Y₃Pd₂Si₃ (space group Cmcm); DFT-r2SCAN; rms displacement u_rms of Y along [100] at T = 298 K 0.079 Å; rms displacement u_rms of Y along [010] at T = 298 K 0.076 Å; rms thermal displacement of Y atoms parallel to c at 298 K 0.073 Å; rms displacement u_rms of Pd along [100] at T = 298 K 0.076 Å; rms displacement u_rms of Pd along [010] at T = 298 K 0.089 Å; rms thermal displacement of Pd atoms parallel to c at 298 K 0.101 Å
ScSnMoO₆ (space group P4₂nm); r²SCAN+U; rms thermal displacement of Sc atoms parallel to c at 298 K 0.061 Å; Sc RMS displacement ⊥ c at 298 K 0.070 Å; rms thermal displacement of Sn atoms parallel to c at 298 K 0.053 Å; Sn RMS displacement ⊥ c at 298 K 0.059 Å; rms thermal displacement of Mo atoms parallel to c at 298 K 0.052 Å; Mo RMS displacement ⊥ c at 298 K 0.056 Å
Sr₆YAl(BO₃)₆ (space group R3̄); DFT-r2SCAN; rms thermal displacement of B atoms parallel to c at 298 K 0.072 Å; B RMS displacement ⊥ c at 298 K 0.077 Å; rms thermal displacement of O atoms parallel to c at 298 K 0.083 Å; O RMS displacement ⊥ c at 298 K 0.091 Å
CaZnOS (space group Cmc2₁); DFT-r2SCAN; rms displacement u_rms of Ca along [100] at T = 298 K 0.085 Å; rms displacement u_rms of Ca along [010] at T = 298 K 0.098 Å; rms thermal displacement of Ca atoms parallel to c at 298 K 0.090 Å; rms displacement u_rms of Zn along [100] at T = 298 K 0.096 Å; rms displacement u_rms of Zn along [010] at T = 298 K 0.090 Å; rms thermal displacement of Zn atoms parallel to c at 298 K 0.092 Å
Ca2ScMoO6 (space group P21/c); r²SCAN+U; rms displacement u_rms of Ca along [100] at T = 298 K 0.083 Å; rms displacement u_rms of Ca along [010] at T = 298 K 0.081 Å; rms thermal displacement of Ca atoms parallel to c at 298 K 0.086 Å; rms displacement u_rms of Sc along [100] at T = 298 K 0.063 Å; rms displacement u_rms of Sc along [010] at T = 298 K 0.064 Å; rms thermal displacement of Sc atoms parallel to c at 298 K 0.062 Å
Ba₄TeSeS₂ (space group P2/m); r²SCAN+rVV10; rms displacement u_rms of Ba along [100] at T = 298 K 0.106 Å; rms displacement u_rms of Ba along [010] at T = 298 K 0.103 Å; rms thermal displacement of Ba atoms parallel to c at 298 K 0.106 Å; rms displacement u_rms of Te along [100] at T = 298 K 0.104 Å; rms displacement u_rms of Te along [010] at T = 298 K 0.104 Å; rms thermal displacement of Te atoms parallel to c at 298 K 0.103 Å
BaCuSi2P3 (space group P21/m); DFT-r2SCAN; rms displacement u_rms of Ba along [100] at T = 298 K 0.110 Å; rms displacement u_rms of Ba along [010] at T = 298 K 0.135 Å; rms thermal displacement of Ba atoms parallel to c at 298 K 0.114 Å; rms displacement u_rms of Cu along [100] at T = 298 K 0.158 Å; rms displacement u_rms of Cu along [010] at T = 298 K 0.101 Å; rms thermal displacement of Cu atoms parallel to c at 298 K 0.154 Å
Al5O6(BO3) (space group Cmc21); DFT-r2SCAN; rms displacement u_rms of Al along [100] at T = 298 K 0.056 Å; rms displacement u_rms of Al along [010] at T = 298 K 0.063 Å; rms thermal displacement of Al atoms parallel to c at 298 K 0.064 Å; rms displacement u_rms of B along [100] at T = 298 K 0.059 Å; rms displacement u_rms of B along [010] at T = 298 K 0.070 Å; rms thermal displacement of B atoms parallel to c at 298 K 0.069 Å
BaFe3(PO4)3 (space group Imma); r²SCAN+U; rms displacement u_rms of Ba along [100] at T = 298 K 0.088 Å; rms displacement u_rms of Ba along [010] at T = 298 K 0.109 Å; rms thermal displacement of Ba atoms parallel to c at 298 K 0.069 Å; rms displacement u_rms of Fe along [100] at T = 298 K 0.072 Å; rms displacement u_rms of Fe along [010] at T = 298 K 0.072 Å; rms thermal displacement of Fe atoms parallel to c at 298 K 0.082 Å
MgPa₄O₁₀ (space group I4/m); DFT-r2SCAN; rms thermal displacement of Mg atoms parallel to c at 298 K 0.148 Å; Mg RMS displacement ⊥ c at 298 K 0.155 Å; rms thermal displacement of Pa atoms parallel to c at 298 K 0.055 Å; Pa RMS displacement ⊥ c at 298 K 0.055 Å; rms thermal displacement of O atoms parallel to c at 298 K 0.085 Å; O RMS displacement ⊥ c at 298 K 0.086 Å
CdGaSbSe (space group R3m); r²SCAN+rVV10; rms thermal displacement of Cd atoms parallel to c at 298 K 0.124 Å; Cd RMS displacement ⊥ c at 298 K 0.143 Å; rms thermal displacement of Ga atoms parallel to c at 298 K 0.117 Å; Ga RMS displacement ⊥ c at 298 K 0.110 Å; rms thermal displacement of Sb atoms parallel to c at 298 K 0.108 Å; Sb RMS displacement ⊥ c at 298 K 0.104 Å
titanite-type CaSi₂O₅ (space group C2/c); DFT-r2SCAN; rms displacement u_rms of Ca along [100] at T = 298 K 0.083 Å; rms displacement u_rms of Ca along [010] at T = 298 K 0.060 Å; rms thermal displacement of Ca atoms parallel to c at 298 K 0.092 Å; rms displacement u_rms of Si along [100] at T = 298 K 0.057 Å; rms displacement u_rms of Si along [010] at T = 298 K 0.053 Å; rms thermal displacement of Si atoms parallel to c at 298 K 0.053 Å
AgScSe₂ (space group P3̄m1); DFT-r2SCAN; rms thermal displacement of Ag atoms parallel to c at 298 K 0.125 Å; Ag RMS displacement ⊥ c at 298 K 0.188 Å; rms thermal displacement of Sc atoms parallel to c at 298 K 0.103 Å; Sc RMS displacement ⊥ c at 298 K 0.098 Å; rms thermal displacement of Se atoms parallel to c at 298 K 0.101 Å; Se RMS displacement ⊥ c at 298 K 0.094 Å
Bi₃ScS₆ (space group R3̄); r²SCAN+rVV10; rms thermal displacement of Bi atoms parallel to c at 298 K 0.112 Å; Bi RMS displacement ⊥ c at 298 K 0.125 Å; rms thermal displacement of Sc atoms parallel to c at 298 K 0.109 Å; Sc RMS displacement ⊥ c at 298 K 0.109 Å; rms thermal displacement of S atoms parallel to c at 298 K 0.125 Å; S RMS displacement ⊥ c at 298 K 0.118 Å
Ba₂CdBr₆ (space group P2₁/c); r²SCAN+rVV10; rms displacement u_rms of Ba along [100] at T = 298 K 0.159 Å; rms displacement u_rms of Ba along [010] at T = 298 K 0.129 Å; rms thermal displacement of Ba atoms parallel to c at 298 K 0.144 Å; rms displacement u_rms of Cd along [100] at T = 298 K 0.156 Å; rms displacement u_rms of Cd along [010] at T = 298 K 0.144 Å; rms thermal displacement of Cd atoms parallel to c at 298 K 0.147 Å
Nb2BN (space group Cmcm); DFT-r2SCAN; rms displacement u_rms of N along [100] at T = 298 K 0.063 Å; rms displacement u_rms of N along [010] at T = 298 K 0.058 Å; rms thermal displacement of N atoms parallel to c at 298 K 0.062 Å
SrPtSbO₆ (space group P312); DFT-r2SCAN; rms thermal displacement of Sr atoms parallel to c at 298 K 0.080 Å; Sr RMS displacement ⊥ c at 298 K 0.096 Å; rms thermal displacement of Pt atoms parallel to c at 298 K 0.078 Å; Pt RMS displacement ⊥ c at 298 K 0.065 Å; rms thermal displacement of Sb atoms parallel to c at 298 K 0.084 Å; Sb RMS displacement ⊥ c at 298 K 0.069 Å
MoTeSe (space group R3m); r²SCAN+rVV10; rms thermal displacement of Mo atoms parallel to c at 298 K 0.070 Å; Mo RMS displacement ⊥ c at 298 K 0.072 Å; rms thermal displacement of Te atoms parallel to c at 298 K 0.076 Å; Te RMS displacement ⊥ c at 298 K 0.078 Å; rms thermal displacement of Se atoms parallel to c at 298 K 0.075 Å; Se RMS displacement ⊥ c at 298 K 0.080 Å
NaEr(PO₄)F (space group C2/m); DFT-r2SCAN; rms displacement u_rms of P along [100] at T = 298 K 0.063 Å; rms displacement u_rms of P along [010] at T = 298 K 0.065 Å; rms thermal displacement of P atoms parallel to c at 298 K 0.058 Å; rms displacement u_rms of O along [100] at T = 298 K 0.093 Å; rms displacement u_rms of O along [010] at T = 298 K 0.100 Å; rms thermal displacement of O atoms parallel to c at 298 K 0.085 Å
C₂H₁₀CdCl₄N₂ (space group P2₁/c); r²SCAN+rVV10; rms displacement u_rms of Cl along [100] at T = 298 K 0.161 Å; rms displacement u_rms of Cl along [010] at T = 298 K 0.167 Å; rms thermal displacement of Cl atoms parallel to c at 298 K 0.168 Å
double perovskite La₂CoFeO₆ (space group R3̄); r²SCAN+U; rms thermal displacement of La atoms parallel to c at 298 K 0.073 Å; La RMS displacement ⊥ c at 298 K 0.070 Å; rms thermal displacement of Co atoms parallel to c at 298 K 0.052 Å; Co RMS displacement ⊥ c at 298 K 0.052 Å; rms thermal displacement of Fe atoms parallel to c at 298 K 0.060 Å; Fe RMS displacement ⊥ c at 298 K 0.060 Å
ordered Cd₀.₂₅Zn₀.₇₅O (space group Pmn2₁); DFT-r2SCAN; rms displacement u_rms of O along [100] at T = 298 K 0.090 Å; rms displacement u_rms of O along [010] at T = 298 K 0.091 Å; rms thermal displacement of O atoms parallel to c at 298 K 0.096 Å
MgCdS2 (space group Pna21); DFT-r2SCAN; rms displacement u_rms of Mg along [100] at T = 298 K 0.115 Å; rms displacement u_rms of Mg along [010] at T = 298 K 0.115 Å; rms thermal displacement of Mg atoms parallel to c at 298 K 0.120 Å; rms displacement u_rms of Cd along [100] at T = 298 K 0.126 Å; rms displacement u_rms of Cd along [010] at T = 298 K 0.124 Å; rms thermal displacement of Cd atoms parallel to c at 298 K 0.130 Å
Sr₂TbCu₂GaO₇ (space group Ima2); DFT-r2SCAN; rms displacement u_rms of Cu along [100] at T = 298 K 0.093 Å; rms displacement u_rms of Cu along [010] at T = 298 K 0.058 Å; rms thermal displacement of Cu atoms parallel to c at 298 K 0.058 Å; rms displacement u_rms of Ga along [100] at T = 298 K 0.066 Å; rms displacement u_rms of Ga along [010] at T = 298 K 0.078 Å; rms thermal displacement of Ga atoms parallel to c at 298 K 0.076 Å